Simulation summary

Formula & Space group & Functional & Average volume per atom [Å³ per atom] \\
\hline
SrMg3SnN4 & Cm & PET-OMat-S (machine-learned potential) & 14.5 \\